Simulation summary

With rev-vdW-DF2//r2SCAN+rVV10, we obtain for trichloro(cyclopentadienyl)hafnium adsorbed on a full inhibitor layer of (dimethylamino)trimethylsilane (bound by SiMe3(NMe2) + H* → SiC3H9* + C2H7N; 2.5 per nm²), less one molecule per cell, on amorphous HfO₂ with 6.7 OH/nm² (1.19 nm² supercell) (remark: not checked against measurements; includes a rearrangement of the surface; one patch of a glass that a learned potential made) an adsorption energy for molecular (undissociated) adsorption, negative if favourable of -0.96 eV.
Calculations on Gd-Ta co-doped m-ZrO₂ (P21/c), 6.25 cat% Gd and 6.25 cat% Ta (0 GPa, Zr₂₈Gd₂Ta₂O₆₄ quasirandom supercell, single configuration) with r2SCAN+rVV10 (remark: not checked against measurements) yield a smallest pseudocubic lattice constant of 5.136 Å, a second-longest pseudocubic lattice parameter of 5.246 Å and a longest pseudocubic lattice constant of 5.291 Å.
Calculations on an O atom (neighbours Ga at 1.91 Å (which has 5 O), Ga at 1.91 Å (5 O), In at 2.20 Å (5 O); 3.59 Å from the defect) at an O vacancy holding one H (charge -1; as H on metal; the missing O was bonded to 2 In and 1 Ga; nearest metals Zn at 1.5 Å, In at 1.9 Å, Zn at 2.1 Å, Zn at 2.6 Å and Ga at 3.0 Å) in a-InGaZnO₄ cooled at a rate of 270 × 10¹² K/s with HSE06 ΔSCF on r2SCAN geometries (remark: not checked against measurements; a learned potential made the glass; metals trap two of the electrons, and in HSE06 such forms are almost never as stable as charge +1; includes a lasting rearrangement of the glass; without the cell's charged background, about 0.2 eV higher per unit of positive charge) yield an O 1s core-level binding energy shift relative to the O average in the defect-free film of -0.23 eV.
With r2SCAN+rVV10, we obtain for tetragonal (P42/nmc) ZrO2 with Ba on 3.12% of the cation sites and compensating vacancies on 1.56% of the O sites (clamped to the polar phase's (111) plane at +3% biaxial strain, in its own lowest orientation, one quasi-random Zr31BaO63 cell) (remark: the tetragonal cell is distorted, and is tetragonal only on average) a theoretical density of 5.885 g/cm3 and an effective polar-mode frequency of 230 cm-1.